Task: estimate the r2SCAN+rVV10 result for one Zn atom on free-standing graphene with a trivacancy (where it lands) (remark: this method missed its lab check).
Answer: distance from the sheet's mid-plane 0.03 Å

Task: estimate the r2SCAN meta-GGA result for antipolar Pbca-Hf0.5Zr0.5O2 with 6.25% of the host cations replaced by yttrium and 1.56% of the oxygen sites left vacant to compensate (film constrained in plane to the (111) net of the polar phase, biaxially strained by +1%, own lowest-energy orientation, alloy modeled by one Hf15Zr15Y2O63 SQS) (remark: not checked against measurements).
Answer: shortest edge of the pseudocubic cell 5.070 Å, middle edge of the pseudocubic cell 5.129 Å and longest edge of the pseudocubic cell 5.282 Å

Q: What does HSE06 on r2SCAN geometries give for an O atom (bonded to 2 In and 1 Zn; 3.77 Å from the defect) at interstitial H (charge -1; as H on metal; nearest metals Ga at 1.5 Å, Ga at 2.8 Å, Zn at 3.0 Å, Ga at 3.1 Å and Zn at 3.7 Å) in amorphous InGaZnO4 of low density (5.24 g/cm³) (remark: such values missed their lab check; a learned potential made the glass; usually not the lowest form at this charge)?
A: The quadrupole coupling C_Q of ¹⁷O is 3.39 MHz.

Task: estimate the CCSD(T)//ωB97X-D3(BJ) result for the gas-phase dissociative electron attachment e⁻ + Ti(NH2)(NMe2) → Ti(NH2)⁻ + NMe2 (remark: not checked against measurements; a structure keeps a stray imaginary mode).
Answer: thermochemical threshold energy at 0 K 2.95 eV

Task: estimate the ωB97M-V/SMD//B3LYP-D4 result for the second intermediate in the aqueous cleavage of the Si-Si bond of Si(OH)3-SiH3 (a cluster model of silicon) by water (helped by NH3) (3 further explicit waters, etchant at 1 mol/L, associative path; at this point: with the bond broken and a new group on the center).
Answer: intrinsic atomic orbital charge on the central Si 1.94 e and intrinsic atomic orbital charge on the leaving Si -0.24 e

Task: estimate the r2SCAN+rVV10 result for the band of the O-H stretch of weakly hydrogen-bonded OH bonded to Si (2 modes per cell) at the reacting site after the step O-H* + Si(nPr)Cl3 → O-Si(nPr)Cl2* + HCl on α-cristobalite SiO2(101) with 4.9 single silanols per nm² (1.6 nm² cell) (remark: such values missed their lab check in r2SCAN+rVV10; the product may have lower forms).
Answer: harmonic wavenumber of the band's lowest mode 3732 cm-1 and harmonic wavenumber of the band's highest mode 3755 cm-1

Q: What does r2SCAN meta-GGA give for the point defect Mo_i in monoclinic ZrO2 (P21/c) (remark: the spin is unsure; a lower state may be missing)?
A: The local moment on the Mo atom (charge +3, in its PAW sphere) is 0.70 μB and the local moment on the Mo atom (charge +1, in its PAW sphere) is 0.81 μB.

Q: What does r2SCAN on r2SCAN+rVV10 geometries give for an N atom (bonded to H, 2 C and Zr) of intact adsorbed Zr(NMe2)4 on Ru(0001) slab with H adatoms in threefold fcc sites at full monolayer coverage (adsorbed at an areal density of 0.99/nm²) (remark: partly dissociated, with a bond stretched by over 18%; a bond of the surface opens)?
A: The Bader charge of N (ground state) is -1.21 e, the Bader charge of N (with the core hole, counting its charge) is -1.24 e and the adsorbate's gain of Bader electrons with the core hole (which overstates the charge transfer) is 0.49.

Q: What does r2SCAN+rVV10 give for one triplet O2 molecule in a-HfSiO4 (energetically preferred site in one glass model, centered 2.68 Å from the nearest atom of the unperturbed network, closest approach O–O at 2.68 Å) (remark: not checked against measurements; a learned potential made the glass; the search can miss sites where the gas takes an electron or reacts)?
A: The solution energy (from the free gas, negative if bound) is -0.20 eV and the zero-point correction to the solution energy is 0.04 eV.

Task: estimate the r2SCAN+rVV10//rev-vdW-DF2 result for Ta(HI)(NH)I2(ads) → Ta(NH)I2(ads) + HI(ads) on ε-TaN(10-11) (N termination) (remark: this method puts whole depositions too far uphill).
Answer: reaction energy (each species adsorbed separately) -1.10 eV

Task: estimate the r2SCAN+rVV10 result for wurtzite GaN doped with 50% Er on the cation sites (no applied stress, one SQS realization with cell contents Ga24Er24N48, uniformly poled (one domain)).
Answer: clamped-ion piezoelectric constant e33 -0.66 C/m², internal-strain part of the piezoelectric constant e33 3.09 C/m² and clamped-ion elastic constant C33 311 GPa

Task: estimate the r2SCAN+rVV10 result for the reaction SiH2Cl2(g) → SiHCl2* + H* (dissociative adsorption) at the two atoms of one dimer (bare Si and bare Si) on clean Si(001)-(2×1) surface with one As substituted just below the reaction site (slab model with a 2.36 nm² lateral cell) (remark: not checked against measurements).
Answer: adsorption energy before reaction (negative if bound) -0.34 eV, reaction energy (from the separated reactants to the product) -2.16 eV and reaction energy (from the separated reactants to the product, at the best site found) -2.31 eV